First-principles data

Crystal; Symmetry; Case; Theory; Shortest distance between the two O atoms [Å]
Ga12Al6O2N13As3; P3; far pair; r2SCAN; 5.862
Pd8ON15; P1; middle pair; r2SCAN; 3.085